an independent-particle absorption spectrum (r²SCAN, shifted to HSE06's gap) predicts that BiYTe3 [P3m1, No. 156] (gap: HSE06, wavelength: 589, thickness: 500) has a calculated absorption onset relative to the band gap of 0.04 eV, a polarization-dependent absorption edge shift of 0.04 eV, an absorption coefficient at 589 nm of 24.96 per μm and a photovoltaic efficiency limit for an absorber thickness of 500 nm of 31.9 %.